DFT results

zero-bias MIM junction of FE Hf0.5Zr0.5O2(111) (Pca2_1) with Ru(0001) on both sides, 6 cation planes thick, ordered alloy, hcp Ru strained to fit the film, abrupt single-domain model, polarization counted from cubic fluorite, with 1/2 O removed and 1/2 N added for each outermost cation at its top interface, polarized away from the top interface, at the interface that the polarization points away from | r2SCAN+rVV10 (remark: not checked against measurements) | surface density of contacts between the film's Hf and the electrode's Ru: 15.5 per nm² | shortest contact distance between film Hf and electrode Ru atoms: 2.79 Å | ⟨d⟩ of Hf(film)–Ru(electrode) contacts: 3.28 Å | surface density of contacts between the film's Zr and the electrode's Ru: 15.5 per nm² | shortest contact distance between film Zr and electrode Ru atoms: 2.94 Å | ⟨d⟩ of Zr(film)–Ru(electrode) contacts: 3.34 Å